Calculated properties

compound & space group & case & functional & remark & result \\
\hline
NiScSn(110) surface & F$\bar{4}$3m & 10.8 Å thick film & r2SCAN+rVV10 & - & E$_{vac}$ − E$_F$ 3.97 eV \\
CrZrCN & R3m & (11-20) surface, 6.3 Å film & HSE12s & not the ground state & calculated E$_g$ 0.00 eV \\
InGa3N2As2 & Pm & neutral As vacancy (next to 4 Ga), 32-atom cell, from the pure elements & PET-OMat-S (machine-learned potential) & - & formation enthalpy 0.79 eV \\
BaAl2S4 & - & (100) film, about 8 Å thick (on the ordered crystal's own axes), with Te for the outermost S & DFT-PBEsol & - & calculated E$_g$ 2.53 eV \\